one Cu atom on free-standing monolayer 1T-SnS2 with two S vacancies, one in each face and as close as they can be; rev-vdW-DF2 on r2SCAN+rVV10 geometries (remark: not checked against measurements); out-of-plane migration barrier through the layer from the landing site: 0.91 eV
Au single atom + V_S(top) in free-standing 1T-SnS2 monolayer; HSE06+rVV10 on r2SCAN+rVV10 geometries (remark: not checked against measurements); E_a for penetration of the sheet from above, from the landing site: 1.41 eV; penetration barrier from below, relative to the landing site: 1.26 eV
single Cu atom on freestanding pristine monolayer NbS2 in the 1H phase; rev-vdW-DF2 (remark: not checked against measurements); out-of-plane migration barrier through the layer from the landing site: 2.95 eV
isolated Li atom on free-standing monolayer 1H-MoS2 containing a tilt grain boundary of misorientation angle 21.8° made of 5- and 7-membered rings with Mo-Mo homoelemental bonds; HSE06+rVV10 on r2SCAN+rVV10 geometries (remark: not checked against measurements); out-of-plane migration barrier through the layer from the landing site: 2.05 eV
one Sn atom on a free-standing graphene membrane with a F-terminated nanopore made by removing one six-membered ring, with 6 rim atoms bearing one F each; r2SCAN+rVV10 (remark: not checked against measurements; a trap on the path costs more to leave; the highest hop lies on one face, not in the crossing); out-of-plane migration barrier through the layer from the landing site: 0.54 eV
one Fe atom on suspended single-layer 1T-TiS2 with a closest-spaced pair of V_S, one per face; rev-vdW-DF2 on r2SCAN+rVV10 geometries (remark: not checked against measurements; the empty opening is metastable; a trap on the path costs more to leave); out-of-plane migration barrier through the layer from the landing site: 1.29 eV
one In atom on free-standing monolayer h-BN with a four-atom hole (one N and its three neighbours) whose 6 rim atoms are replaced by O; RPBE on r2SCAN+rVV10 geometries (remark: not checked against measurements); out-of-plane migration barrier through the layer from the landing site: 1.51 eV
one Y atom on free-standing pristine monolayer 1T-SnS2; RPBE on r2SCAN+rVV10 geometries (remark: not checked against measurements; a lower path may be missing; a trap on the path costs more to leave); out-of-plane migration barrier through the layer from the landing site: 1.69 eV
single Ag atom on freestanding monolayer h-BN with a single B vacancy whose 3 rim atoms are exchanged for O; RPBE on r2SCAN+rVV10 geometries (remark: not checked against measurements); out-of-plane migration barrier through the layer from the landing site: 3.76 eV
isolated hydrogen atom on freestanding graphene with a one-ring, six-atom nanopore whose 6 rim carbons are replaced by nitrogen; r2SCAN+rVV10 (remark: r2SCAN+rVV10 missed the one such barrier measured; the atom falls into the opening, which then holds it; a hop in from further out wasn't calculated; leaving the opening costs more); sheet-crossing barrier E_b referenced to the landing site: 0.00 eV
one Mo atom on free-standing pristine monolayer 1T-HfSe2; r2SCAN+rVV10 (remark: not checked against measurements); out-of-plane migration barrier through the layer from the landing site: 2.04 eV